{"formula": "amorphous indium gallium zinc oxide with an atomic ratio of In:Ga:Zn = 1:3:6", "case": "O atom (neighbours Zn at 1.87 Å (which has 4 O), Zn at 1.97 Å (4 O), Zn at 2.03 Å (4 O), In at 2.23 Å (5 O); 3.72 Å from the defect) at an O vacancy (charge +2; the missing O was bonded to 1 In and 3 Zn; nearest metals Zn at 2.0 Å, Zn at 2.0 Å, In at 2.4 Å, Zn at 2.5 Å and Zn at 2.9 Å)", "xc": "r2SCAN with a full core hole", "remark": "such values missed their lab check; a learned potential made the glass", "chemical shift of the O K absorption edge onset vs. the same atom with the defect absent [eV]": 0.19, "O K-edge XANES centroid shift (same atom, with defect minus without) [eV]": 0.02}
{"formula": "amorphous Ga-Zn oxide (Ga:Zn = 5:1)", "case": "O atom (of a hydroxyl; neighbours Ga at 1.84 Å (which has 4 O), Zn at 2.08 Å (4 O); H at 0.981 Å; 0.98 Å from the defect) at interstitial H (charge +1; as a hydroxyl; nearest metals Ga at 2.4 Å, Zn at 2.5 Å, Ga at 3.0 Å, Ga at 3.1 Å and Ga at 3.2 Å)", "xc": "LAK with a full core hole on r2SCAN geometries", "remark": "such values missed their lab check; a learned potential made the glass", "chemical shift of the O K absorption edge onset vs. the same atom with the defect absent [eV]": 1.77, "O K-edge XANES centroid shift (same atom, with defect minus without) [eV]": 0.65}
{"formula": "amorphous indium zinc oxide with an atomic In:Zn ratio of 5:1", "case": "O atom (neighbours In at 2.10 Å (which has 5 O), In at 2.14 Å (5 O), In at 2.19 Å (5 O); 3.18 Å from the defect) at an O vacancy (charge +2; the missing O was bonded to 3 In; nearest metals In at 2.3 Å, In at 2.5 Å, In at 3.2 Å, In at 3.6 Å and In at 3.7 Å)", "xc": "r2SCAN with half a core hole", "remark": "such values missed their lab check; a learned potential made the glass; includes a lasting rearrangement of the glass", "chemical shift of the O K absorption edge onset vs. the same atom with the defect absent [eV]": -0.63, "O K-edge XANES centroid shift (same atom, with defect minus without) [eV]": 0.38}
{"formula": "amorphous indium gallium zinc oxide with an atomic ratio of In:Ga:Zn = 2:1:3", "case": "O atom (neighbours Zn at 1.94 Å (which has 4 O), Zn at 1.97 Å (4 O), In at 2.08 Å (5 O), Zn at 2.47 Å (5 O); 3.86 Å from the defect) at an O vacancy (charge +2; the missing O was bonded to 1 In and 3 Zn; nearest metals Zn at 1.9 Å, Zn at 2.1 Å, In at 2.5 Å, Zn at 2.6 Å and Zn at 3.1 Å)", "xc": "LAK with a full core hole on r2SCAN geometries", "remark": "such values missed their lab check; a learned potential made the glass", "chemical shift of the O K absorption edge onset vs. the same atom with the defect absent [eV]": -0.37, "O K-edge XANES centroid shift (same atom, with defect minus without) [eV]": -0.16}
{"formula": "amorphous indium gallium zinc oxide with an atomic ratio of In:Ga:Zn = 2:1:2", "case": "O atom (neighbours Ga at 1.89 Å (which has 5 O), Zn at 1.90 Å (4 O), Zn at 1.91 Å (5 O); 3.95 Å from the defect) at an O vacancy (charge 0; the missing O was bonded to 1 In and 3 Zn; nearest metals Zn at 1.5 Å, In at 1.9 Å, Zn at 2.3 Å, Zn at 2.5 Å and Zn at 3.7 Å)", "xc": "LAK with a full core hole on r2SCAN geometries", "remark": "such values missed their lab check; a learned potential made the glass", "chemical shift of the O K absorption edge onset vs. the same atom with the defect absent [eV]": 0.11, "O K-edge XANES centroid shift (same atom, with defect minus without) [eV]": 0.44}
{"formula": "amorphous gallium zinc oxide with an atomic Ga:Zn ratio of 1:1", "case": "O atom (of a hydroxyl; neighbours Zn at 2.05 Å (which has 4 O), Zn at 2.05 Å (4 O), Ga at 2.19 Å (5 O); H at 0.977 Å; 0.98 Å from the defect) at interstitial H (charge +1; as a hydroxyl; nearest metals Zn at 2.4 Å, Zn at 2.4 Å, Zn at 2.5 Å, Ga at 2.6 Å and Ga at 2.7 Å)", "xc": "r2SCAN with a full core hole", "remark": "such values missed their lab check; a learned potential made the glass; includes a lasting rearrangement of the glass", "chemical shift of the O K absorption edge onset vs. the same atom with the defect absent [eV]": 1.36, "O K-edge XANES centroid shift (same atom, with defect minus without) [eV]": 0.61}
{"formula": "amorphous indium zinc oxide with an atomic In:Zn ratio of 2:1", "case": "O atom (neighbours Zn at 1.97 Å (which has 4 O), In at 2.11 Å (4 O), In at 2.17 Å (6 O); 2.33 Å from the defect) at an O vacancy (charge +2; the missing O was bonded to 3 In and 1 Zn; nearest metals In at 2.1 Å, In at 2.2 Å, Zn at 2.3 Å, In at 2.7 Å and Zn at 3.2 Å)", "xc": "r2SCAN with half a core hole", "remark": "such values missed their lab check; a learned potential made the glass; includes a lasting rearrangement of the glass", "chemical shift of the O K absorption edge onset vs. the same atom with the defect absent [eV]": -0.33, "O K-edge XANES centroid shift (same atom, with defect minus without) [eV]": -0.88}
{"formula": "amorphous indium gallium oxide with an atomic In:Ga ratio of 1:5", "case": "O atom (neighbours Ga at 1.84 Å (which has 4 O), Ga at 1.89 Å (4 O), In at 2.20 Å (5 O); 2.44 Å from the defect) at an O vacancy (charge +2; the missing O was bonded to 3 Ga; nearest metals Ga at 2.1 Å, Ga at 2.6 Å, Ga at 2.7 Å, Ga at 3.1 Å and Ga at 3.4 Å)", "xc": "r2SCAN with a full core hole", "remark": "such values missed their lab check; a learned potential made the glass; includes a lasting rearrangement of the glass", "chemical shift of the O K absorption edge onset vs. the same atom with the defect absent [eV]": 0.43, "O K-edge XANES centroid shift (same atom, with defect minus without) [eV]": -0.42}
{"formula": "low-density amorphous InGaZnO4 (5.53 g/cm³)", "case": "O atom (neighbours Ga at 1.90 Å (which has 4 O), Zn at 1.96 Å (5 O), In at 2.07 Å (4 O); 2.66 Å from the defect) at an O vacancy (charge 0; the missing O was bonded to 4 In; nearest metals In at 2.0 Å, In at 2.1 Å, In at 2.5 Å, In at 2.5 Å and Ga at 3.5 Å)", "xc": "r2SCAN with half a core hole", "remark": "such values missed their lab check; a learned potential made the glass", "chemical shift of the O K absorption edge onset vs. the same atom with the defect absent [eV]": -0.88, "O K-edge XANES centroid shift (same atom, with defect minus without) [eV]": -0.32}
{"formula": "amorphous-phase Ga2O3", "case": "O atom (neighbours Ga at 1.84 Å (which has 4 O), Ga at 1.86 Å (4 O), Ga at 1.98 Å (3 O); 2.16 Å from the defect) at an O vacancy (charge 0; the missing O was bonded to 3 Ga; nearest metals Ga at 1.4 Å, Ga at 1.6 Å, Ga at 2.3 Å, Ga at 3.1 Å and Ga at 3.6 Å)", "xc": "LAK with a full core hole on r2SCAN geometries", "remark": "such values missed their lab check; a learned potential made the glass", "chemical shift of the O K absorption edge onset vs. the same atom with the defect absent [eV]": -0.31, "O K-edge XANES centroid shift (same atom, with defect minus without) [eV]": -0.22}
{"formula": "amorphous gallium zinc oxide with an atomic Ga:Zn ratio of 1:5", "case": "O atom (neighbours Ga at 1.84 Å (which has 3 O), Zn at 1.98 Å (4 O), Zn at 2.01 Å (4 O), Zn at 2.26 Å (5 O); 2.86 Å from the defect) at an O vacancy (charge 0; the missing O was bonded to 2 Ga and 1 Zn; nearest metals Ga at 1.4 Å, Ga at 1.6 Å, Zn at 1.7 Å, Zn at 3.3 Å and Zn at 3.4 Å)", "xc": "r2SCAN with a full core hole", "remark": "such values missed their lab check; a learned potential made the glass", "chemical shift of the O K absorption edge onset vs. the same atom with the defect absent [eV]": -0.48, "O K-edge XANES centroid shift (same atom, with defect minus without) [eV]": -0.03}
{"formula": "amorphous indium zinc oxide with an atomic In:Zn ratio of 1:2", "case": "O atom (of a hydroxyl; neighbours Zn at 1.99 Å (which has 4 O), Zn at 2.13 Å (4 O), In at 2.29 Å (6 O); H at 0.989 Å; 0.99 Å from the defect) at interstitial H (charge +1; as a hydroxyl; nearest metals Zn at 2.5 Å, Zn at 2.5 Å, In at 2.7 Å, In at 2.9 Å and Zn at 3.1 Å)", "xc": "r2SCAN with a full core hole", "remark": "such values missed their lab check; a learned potential made the glass; includes a lasting rearrangement of the glass", "chemical shift of the O K absorption edge onset vs. the same atom with the defect absent [eV]": 1.79, "O K-edge XANES centroid shift (same atom, with defect minus without) [eV]": 1.25}